[r2SCAN-D4/SMD//B3LYP-D4] the aqueous cleavage of the Si-N bond of Si(NH2)2(OH)-NHSiH3 (a cluster model of silicon nitride) by water, 3 further explicit waters, in pure water, associative path (remark: this method missed its lab check): Gibbs free energy of the reactant complex relative to the separated reactants at 25 °C = 13.6 kJ mol⁻¹, G(TS1) − G(separated reactants) for Si–O formation at 25 °C = 52.8 kJ mol⁻¹, Gibbs free energy of the first intermediate (adduct) relative to the separated reactants at 25 °C = 47.5 kJ mol⁻¹, Gibbs free energy of the second intermediate (adduct) relative to the separated reactants at 25 °C = -11.4 kJ mol⁻¹, Gibbs free energy of TS3 (H transfer) relative to the separated reactants at 25 °C = 11.1 kJ mol⁻¹, free energy of adduct intermediate IM3 with respect to the isolated reactants at 25 °C = 13.0 kJ mol⁻¹
[RPBE//rev-vdW-DF2] reaction Mo((CH3)3CN)2(N(CH3)2)2* → Mo((CH3)3CN)2(CH3NCH2)(N(CH3)2)* + H* on Mo(321) (remark: this method puts whole depositions too far uphill): surface reaction energy ΔE, each adsorbate in its own cell = -1.05 eV